First-principles data

r²SCAN+rVV10 gives a freestanding (010)-oriented ZrO2 thin film 7 cation layers thick, cut from the ferroelectric orthorhombic Pca2_1 phase (bulk P ∥ c, clean slab) (remark: not checked against measurements) a distance between cation planes 1 and 2, counting from the side with the higher vacuum potential of 2.664 Å, a distance between cation planes 2 and 3, counting from the side with the higher vacuum potential of 2.540 Å, a distance between cation planes 3 and 4, counting from the side with the higher vacuum potential of 2.697 Å, a distance between cation planes 4 and 5, counting from the side with the higher vacuum potential of 2.354 Å, a distance between cation planes 5 and 6, counting from the side with the higher vacuum potential of 2.712 Å and a distance between cation planes 6 and 7, counting from the side with the higher vacuum potential of 2.277 Å.